DFT results

ScZrTaO6 (#102) by PBEsol (remark: without LO-TO splitting) -> maximum zone-center phonon frequency (no LO-TO splitting) 817 cm⁻¹
Fr2AgSbCl6 (Fm-3m), neutral H interstitial, 30-atom cell by PBEsol -> net spin magnetic moment per cell 1 μB
MnPdP (#157) by r2SCAN -> electronic density of states near the Fermi level (within about 0.4 eV) 0.586 states/eV per atom, degree of spin polarisation around EF -14.44 %, max. atomic spin moment ms 3.009 μB
Mg4PbP2As2 (#123), germanium atom occupying an arsenic lattice site (Ge_As) (4-fold site), 1-in-8 replacement by AM05 (remark: doubtful: it includes the strain energy of another functional's geometry) -> substitution energy 0.05 eV